First-principles data

According to PBE0-D3(BJ)/SMD//B3LYP-D4, HF2⁻ attack on the germanium model cluster Ge(GeH3)(OH)2-H in water with cleavage of the Ge–H bond (3 extra explicit H2O, [etchant] = 1 M, associative pathway) (remark: this method missed its lab check; the change with temperature is unreliable; ωB97M-V's barriers for Ge and SiGe are far above those from measured etch rates) has a decadic logarithm of the Eyring–Polanyi rate per bond in s⁻¹ at 80 °C with etchant at 1 mol dm⁻³ of -4.9.
According to r2SCAN+rVV10, one Hf atom on free-standing pristine monolayer GaSe (at the transition state for passing through) (remark: the highest hop lies on one face, not in the crossing) has a deformation energy, E_def, of the 2D sheet of 1.64 eV.
At the transition-state theory on HSE06-D3(BJ)//r2SCAN+rVV10 level, the reaction [C8H17S]* + Mo(CO)6 → [C8H17S]Mo(CO)5* + CO at a full inhibitor layer of 1-octanethiol (bound by OctSH + OH* → C8H17S* + H2O; 4.5 per nm²) on amorphous Al2O3 with 7.2 OH per nm² (1.11 nm² cell, gas at 10 Pa) (remark: not checked against measurements; a higher saddle may lie on the way; an unconfirmed saddle; one patch of a glass that a learned potential made; the slab has a lower form; with estimated vibrations) shows an Arrhenius activation energy of the reaction from the adsorbed state at 250 °C of 2.63 eV, a log10 of the rate constant from the adsorbed state in s⁻¹ at 250 °C of -13.1, a decadic logarithm of the reverse reaction rate constant, k in s⁻¹, at 250 °C of 12.7 and a log10 of the reactive sticking coefficient at 250 °C of -26.4.
According to ωB97M-V//ωB97X-D3(BJ), gaseous WCl2(OH) (name: dichloro(hydroxo)tungsten) has a W(5d) character of the hole left by vertical ionisation of 73 %, a Cl(3p) character of the hole left by vertical ionisation of 25 % and a root-mean-square (RMS) radius of the orbital from which the electron is removed in vertical ionization of 1.6 Å.
According to harmonic transition-state theory on r2SCAN+rVV10//rev-vdW-DF2, the reaction Al(CH3)3* → Al(CH3)2* + CH3* on Al/Ni-terminated NiAl(110) precovered with 1.2 iPr-amd per nm² (1.64 nm² cell, iPr-amd: N,N'-diisopropylacetamidinate) (remark: the same calculation in rev-vdW-DF2 missed its lab check on clean surfaces' barriers; the saddle has no imaginary mode on a rigid slab; may be too fast, as any rise to the separated fragments isn't counted) has a log10 of the forward rate coefficient in s⁻¹ at 200 °C of 13.0, a log10 of the forward rate coefficient in s⁻¹ at 300 °C of 13.0, a log10 of the forward rate coefficient in s⁻¹ at 400 °C of 13.0 and a log10 γ (reaction probability per gas-phase collision with the surface, no blocking by the layer, 300 °C) of -0.1.
At the LDA + Landauer transport level, Co at the Σ9 (114)[1-10] symmetric tilt grain boundary in fcc Cu (taking the place of copper atoms, 3.69 solute atoms per square nanometre) (remark: the same calculation in r2SCAN missed its lab check on pure metals' clean boundaries; a lower structure may exist; the solute hardly binds there; the solute's site lies off the boundary plane; the functionals differ widely on the added resistance; what a magnetic solute adds depends strongly on the functional; may not be converged) shows a spin-up resistance-area product of 0.278 fΩ m² and a spin-down specific resistance of 1.00 fΩ m².
At the harmonic transition-state theory on rev-vdW-DF2 level, the reaction CFO* → CF* + O* on Mo(110) (remark: this method missed its lab check on barriers) shows a log10 of the forward rate coefficient in s⁻¹ at 200 °C of 9.7, a log10 of the forward rate coefficient in s⁻¹ at 300 °C of 10.2, a log10 of the forward rate coefficient in s⁻¹ at 400 °C of 10.6 and a log10 of the reverse rate constant in s⁻¹ at 300 °C, per site at unit coverages of -3.5.
According to r2SCAN meta-GGA, a Ga atom (neighbours O at 1.81, 1.83, 1.84 and 1.89 Å; nearest metal Zn at 3.09 Å; 2.44 Å from the defect) at interstitial H (charge +1; as a hydroxyl; nearest metals Zn at 2.2 Å, Ga at 2.4 Å, In at 2.7 Å, Ga at 2.8 Å and In at 2.9 Å) in a-InGaZnO4 (remark: not checked against measurements; a learned potential made the glass; without the cell's charged background, about 0.2 eV higher per unit of positive charge; with the core hole its sign may differ) has an initial-state gallium 1s core-electron binding energy minus its mean value in the film without defects of 0.14 eV and an initial-state chemical shift of the Ga 1s XPS binding energy from the same atom's defect-free value of 0.23 eV.
At the r2SCAN+rVV10 level, the polar Pca2₁ phase of ZrO2 with 18.8 cat.% Al and compensating vacancies on 4.69% of O sites (unstressed, disorder represented by a single Zr26Al6O61 quasirandom cell) (remark: not checked against measurements; the polar phase is strongly distorted) shows a bulk modulus K (VRH) of 186 GPa and a Hill-averaged shear modulus of 75 GPa.
At the B3LYP-D4/C-PCM level, the second transition state in the aqueous cleavage of the Si-C bond of Si(OH)3-CH3 (a cluster model of a low-k organosilicate) by HF2⁻ (3 further explicit waters, etchant at 1 mol/L, associative path; at this point: Si-C breaks and H transfer) shows a Si–C_LG distance (LG: leaving group) of 2.134 Å and a magnitude of the imaginary vibrational frequency of 1147 cm⁻¹.
At the DFT (PBEsol) level, Er-doped rutile TiO2 with 2 Er replacing Ti and 1 O vacancy per 16 formula units (most stable configuration found, cell and ions fully relaxed, P1 symmetry, ideal rutile axes (a ≤ b)) (remark: the same calculation in PBEsol on the r2SCAN+rVV10 structure missed its lab check; the rutile cell can't hold a distortion that may lower it) shows an aa component of the electronic dielectric tensor of 6.21, an ε∞ (E ∥ b) of 6.14 and an optical dielectric constant along the c axis of 7.10.
At the r2SCAN+rVV10 level, Si(100)-(2×1):H (one H on each dimer atom) after adsorbing 3.4 HF per nm² (surface unit cell of 1.18 nm²) (remark: a rebuilt layer, which a real surface needn't reach; from a provisional projection) shows a F-Si ICOHP (avg.), added F attached to 1 Si of -8.52 eV and a mean F-Si bond order (ICOBI) for added F bonded to 1 Si of 0.67.
At the r2SCAN meta-GGA level, an O atom (bonded to 1 Ga and 3 Zn; to 4 Zn without the defect; 2.93 Å from the defect) at an O vacancy (charge 0; the missing O was bonded to 2 Ga and 1 Zn; nearest metals Ga at 1.3 Å, Ga at 1.3 Å, Zn at 3.0 Å, Zn at 3.0 Å and Zn at 3.5 Å) in amorphous In-Ga-Zn oxide (In:Ga:Zn = 1:3:6) (remark: such values missed their lab check; a learned potential made the glass; includes a lasting rearrangement of the glass) shows a ¹⁷O quadrupole coupling C_Q (eQV_zz/h) of -3.06 MHz and a quadrupolar asymmetry of 0.71.
According to PBEsol (partly with r2SCAN force constants) + T-matrix and Boltzmann transport, a Ti dopant on a Ga site in α-gallium(III) oxide [R-3c, No. 167] (defect charge +1, conc. 1E20 cm-3, w/o free-carrier scattering, directional avg.) (remark: the same calculation in r2SCAN missed its lab check on dopants that give free carriers; the defect's scattering is probably a little low) has a LTC at 300 K with the defect modelled solely by changes in interatomic force constants of 14.8 W/(m·K).
At the HSE06 + Boltzmann transport with a constant mean free path level, KHg2-type Al2Sr (r2SCAN-optimized geometry with lattice parameters a < c < b) (remark: the same calculation in r2SCAN missed its lab check; a component's sign depends on the scattering that is assumed; so anisotropic that a polycrystal's value can lie far from the mean) shows an initial slope dρ_H/dB of the ordinary Hall resistivity for B ∥ a at 295 K (negative if electron-like) of 2.15 ×10⁻¹⁰ m³/C, an ordinary Hall coefficient R0 at 295 K in a weak field parallel to b (negative for electron-like carriers) of 23.6 ×10⁻¹⁰ m³/C, a low-field ordinary RH (295 K, H ∥ c) of 7.44 ×10⁻¹⁰ m³/C and a direction-averaged ordinary low-field Hall coefficient RH at 295 K (negative for electrons) of 11.1 ×10⁻¹⁰ m³/C.
At the DD-RSH-CAM level, a La dopant on a Sc site in cubic scandia [Ia-3, No. 206] (site 8a, first coordination shell 6 × O, average site–O distance 2.12 Å) shows a ZPL position for electron capture by a center of charge +1 of 5.87 eV, a relaxation energy for electron capture in charge state +1 of 1.58 eV, a mean phonon energy ħω for electron capture at q = +1 of 58 meV, a lower bound on the Huang–Rhys factor S for electron capture in charge state +1 of 27.2, a classical barrier for nonradiative electron capture in the +1 charge state of 2.92 eV and an Eem (radiative e⁻ capture, initial charge +1) of 4.29 eV.
At the ωB97M-V/SMD//B3LYP-D4 level, the second transition state in the aqueous cleavage of the Hf-O bond of Hf(OH)3-OHf(OH)3 (a cluster model of HfO2) by two HF (3 further explicit waters, etchant at 1 mol/L, its parts already together, a path on which the metal first binds the new group; at this point: Hf-F forms and 2 H transfers) shows a Hf–O(leaving group) Wiberg bond index of 0.45, an IAO net charge q(Hf) of the central atom of 1.84 e, a net atomic charge of the leaving O from IAO population analysis of -0.82 e and a Wiberg bond index (WBI) for the incipient Hf–F bond of 0.04.
At the r2SCAN+rVV10 level, Cl/Ag(100) with 3.0 Cl atoms nm⁻² adsorbed on the originally clean surface (surface unit cell of 1.33 nm²) (remark: from a provisional projection) shows a back-bond strength as mean ICOHP before modification, Ag–Ag bonds that stay intact at surface Ag bonding to 1 added Cl of -0.65 eV and a final-state average ICOHP of the unbroken back bonds to Ag of surface Ag atoms having 1 added Cl neighbours of -0.62 eV.
At the DFT (PBEsol) level, TiO2 in the rutile structure with Ti partially replaced by In and Sb (1 and 1, respectively, in 8 formula units) (most stable configuration found, cell and ions fully relaxed, Cm symmetry, ideal rutile axes (a ≤ b)) (remark: the same calculation in PBEsol on the r2SCAN+rVV10 structure missed its lab check) shows an aa component of the electronic dielectric tensor of 6.17, an ε∞ (E ∥ b) of 6.17 and an optical dielectric constant along the c axis of 7.22.
At the r2SCAN meta-GGA level, W on Ru's site at the top of the slip by 1/3[-12-10] on (10-10) in Ru [P63/mmc] shows a Bader charge of W at the site nearest the fault plane of 0.88 e, a distance between tungsten and its closest atom, for W on the site nearest the fault plane of 2.545 Å, a Q_Bader(W), far from the fault of 0.90 e, a distance between W and its closest neighboring atom, far from the fault of 2.652 Å and a relaxation volume at a bulk-like site far from the fault plane of 2.3 Å³.
At the PBEsol ΔSCF on r2SCAN+rVV10 geometries level, a Cl atom (in Cl3Zr; bonded to Zr, and to Si of the surface; one of 2 alike) of reacted ZrCl4 (split into Cl3Zr (on Co and Si) and Cl (on Co and Si)) on bare CoSi2(111), ending in a Si-Co-Si trilayer (coverage 0.91 per nm²) (remark: its lab check passed, but had no case like this; other products may be lower) shows a binding energy of the Cl 2p3/2 photoemission line (zero at the Fermi level, calibrated using one measured line) of 198.81 eV.
According to DFT (PBEsol), the Ag–vacancy pair in hexagonal close-packed titanium (lowest-energy state along the hop path) (remark: a rival form or path lies close; this method missed its lab check) has a minimum principal component of the elastic dipole tensor (positive = expansive) of -6.7 eV, a middle principal value of the elastic dipole tensor Pij (positive = expands the crystal) of -5.7 eV and a highest principal component of the elastic dipole tensor, P_max (positive for expansion of the host) of -3.9 eV.
At the r2SCAN-D4//ωB97X-D3(BJ) level, gaseous TiCl3(OH) (name: trichloro(hydroxo)titanium) (remark: not checked against measurements) shows a first vertical ionization energy of 10.96 eV, an AIE of 10.76 eV, a vertical EA of 1.31 eV, an EA_adiab of 1.95 eV and an anion VDE of 2.40 eV.
At the r2SCAN meta-GGA level, the hcp Ru(0001) / 4 atomic planes of hcp Ti(0001) / hcp Ru(0001) junction (bottom-up layer order, 16:13:16 surface meshes in the common cell, largest strain 1.5%, in-plane misorientation of close-packed rows 14° between layers 1 and 2 and 14° between layers 2 and 3) (remark: an idealized interface) shows an interlayer distance between the lower Ru and Ti of 2.15 Å and a shortest Ru-Ti nearest-neighbor distance between the lower Ru slab and the Ti of 2.30 Å.